Calculated properties

Within G0W0 with the Bethe-Salpeter equation (from r²SCAN), BaSr2(PO4)2 (space group R-3m) is found to have a lowest zero-momentum exciton energy E_X (G0W0/BSE) of 7.96 eV and a calculated excitonic binding energy entering the optical bandgap of 0.81 eV.
α-Al4SiC4 was studied in G0W0 with the Wannier-Mott model (from r²SCAN) (remark: with the binding by the Wannier-Mott model), where its lowest zero-momentum exciton energy E_X (G0W0/BSE) equals 2.86 eV.
monoclinic InTeS (space group P2_1/c, No. 14) was studied in G0W0 with the Wannier-Mott model (from r²SCAN) (remark: with the binding by the Wannier-Mott model), where its lowest zero-momentum exciton energy E_X (G0W0/BSE) equals 1.71 eV.
triclinic In2O(PO4) (space group P-1, No. 2) was studied in G0W0 with the Bethe-Salpeter equation (from r²SCAN), where its lowest zero-momentum exciton energy E_X (G0W0/BSE) equals 3.73 eV and its calculated excitonic binding energy entering the optical bandgap equals 0.53 eV.